Q: What does PBEsol on r2SCAN geometries give for Znᵢ migration in cubic Ta (tantalum) [Im3̄m] (remark: not checked against measurements)?
A: The highest saddle-point energy along the Zn diffusion path relative to bulk Zn is 4.35 eV.